Computed values

indium gallium zinc oxide (ZnInGaO₄) [R3m, No. 160], B_In, ordered model, charge +3, 1 unpaired electron, B relaxed off the site, no free-carrier scattering, 1e20 defects/cm³ by HSE06 (partly with r2SCAN force constants) + T-matrix and Boltzmann transport (remark: the same calculation in r2SCAN missed its lab check on dopants that give free carriers; the defect's scattering is probably a little low; leaves out scattering by the defect's spin or reorientation; the real, disordered material conducts heat much less well) -> avg. phonon-defect scattering rate (ΔIFC only, f = 0.5 THz) 0.19 ns⁻¹, avg. phonon-defect scattering rate (ΔIFC only, f = 1 THz) 3.2 ns⁻¹, avg. phonon-defect scattering rate (ΔIFC only, f = 1.5 THz) 16 ns⁻¹, avg. phonon-defect scattering rate (ΔIFC only, f = 2 THz) 59 ns⁻¹, avg. phonon-defect scattering rate (ΔIFC only, f = 3 THz) 120 ns⁻¹, avg. phonon-defect scattering rate (ΔIFC only, f = 4 THz) 150 ns⁻¹